Simulation summary

## hydroxylated α-Al₂O₃(0001) slab bearing 15.3 bridging OH per square nanometer of surface, band of the O-H stretch of hydrogen-bonded OH bonded to two Al (the lower in wavenumber of 2 such; one mode per cell) at the reacting site after the step O-H* + O-HfCl3* → (O)2HfCl2* + HCl (earlier: HfCl4 binds at O-H and loses Cl as HCl), computational cell 1.4 nm² in area
r2SCAN+rVV10 results
remark: not checked against measurements; the product may have lower forms
integrated IR absorption intensity per cell, polarised along the surface normal: 96 km/mol

## Ru(10-10) with 6.5 Cl per nm² on its terrace, etch step *RuCl3 + *Cl → RuCl4(g) (the Ru is an adatom, and takes Cl from the terrace), 0.92 nm² cell
RPBE//r2SCAN+rVV10 results
remark: not checked against measurements; its electronic state is in doubt; r2SCAN+rVV10's magnetism here may be an artefact
reaction energy to the adsorbed products, before desorption: 0.31 eV

## dissociation of adsorbed CH₃CH(CH₂)NH₂ into CH₂CH(CH₂)NH₂* and H* on Al-terminated NiAl(100)
harmonic transition-state theory on RPBE//rev-vdW-DF2 results
log10(k1/s⁻¹), forward step, T = 200 °C: -3.6
log10(k1/s⁻¹), forward step, T = 300 °C: -0.8
log10(k1/s⁻¹), forward step, T = 400 °C: 1.1
lg(k_rev/s⁻¹) at 300 °C, site-normalised, unit coverages: -2.5

## O vacancy near the amorphous-Al₂O₃/bixbyite-In₂O₃(001) interface, bixbyite In₂O₃, d = 2.5 Å from interface 2, 4 In neighbours
HSE06 results
remark: one site in one model; one charge is only metastable; this method missed its lab check
+2/+1 transition level above the VBM of bixbyite In₂O₃: 2.74 eV
transition level below conduction band of bixbyite In2O3 (+2/+1): -0.14 eV
+2/+1 trap level above the valence band edge of amorphous Al₂O₃: 2.30 eV
thermodynamic transition level (+2/+1), energy below the conduction band minimum of amorphous Al₂O₃: 3.14 eV
+1/0 transition level above the VBM of bixbyite In₂O₃: 2.80 eV
transition level below conduction band of bixbyite In2O3 (+1/0): -0.20 eV

## Σ7(321)[-111] symmetric tilt GB of CsCl-type RuAl with P replacing Al, 3.0 solutes per nm² of boundary
r²SCAN results
nearest-neighbor P-Ru distance (shortest): 2.29 Å
nearest-neighbor P-Al distance (shortest): 2.74 Å
net atomic charge of the P solute from Bader analysis: -0.26 e
extra boundary-normal displacement of the grains compared with the clean boundary (positive = expansion): -0.07 Å

## monoclinic ZrO₂ [P2₁/c], defect pair of a N atom occupying an O lattice site and a Cl atom occupying an O lattice site, q = -1, S = 1/2, 4-fold and 3-fold coordinated O sites with mean Zr–O distances of 2.21 and 2.09 Å, approximate C1 symmetry
DD-PBE0 on HSE06 geometries results
total spin population on the Cl atoms: 0.01 electrons
total spin population on the N atoms: 0.00 electrons
total spin population on the O atoms: 0.28 electrons
total spin population on the Zr atoms: 0.70 electrons

## dissociation of adsorbed SiClF₃ into SiClF₂* and F* on Si-terminated Mo₅Si₃(110)
harmonic transition-state theory on RPBE//rev-vdW-DF2 results
remark: DFT didn't follow the whole path; the reactant is unbound in this method, so this means little
log10(k1/s⁻¹), forward step, T = 200 °C: 0.5
log10(k1/s⁻¹), forward step, T = 300 °C: 2.5
log10(k1/s⁻¹), forward step, T = 400 °C: 3.8

## bare Pd(111), Cl atom (in Cl3Si; bonded to Si, and to Pd of the surface) of reacted SiHCl3 (split into Cl3Si (on Pd) and H (on Pd)), coverage 0.95 per nm²
r2SCAN ΔSCF on r2SCAN+rVV10 geometries results
remark: its lab check passed, but had no case like this; other products may be lower
BE(Cl 2p3/2) relative to the Fermi edge with single-line experimental calibration: 198.19 eV